Simulation summary

Ta$_{3}$NbN$_{4}$O$_{4}$ in Cm, no. 8 by HSE06@PBE => calculated maximum gap around the Fermi energy 3.376 eV, calculated highest occupied to lowest unoccupied eigenvalue gap 3.376 eV
Sc3InN4 in Cmmm, Sn substituting for In, 1 in 4 by LDA => calculated maximum gap around the Fermi energy 0.681 eV, calculated highest occupied to lowest unoccupied eigenvalue gap 0.000 eV